PrMo6Se8 [R-3]
functional: r2SCAN
absorption cross section per particle volume (C_abs/V) for a small sphere immersed in water, 400 to 700 nm: 6.6 μm²/μm³
absorption cross section per particle volume (C_abs/V) for a small sphere immersed in water, 700 to 1350 nm: 1.4 μm²/μm³